Computed values

[EAM (force field)] WNi [R-3m]: softest optical mode frequency at q = 0 (negative if unstable) = 101.8 1/cm
[PBEsol] GaAlN₂ [P3m1] (remark: without LO-TO splitting): highest-frequency Γ mode without LO–TO splitting = 813 1/cm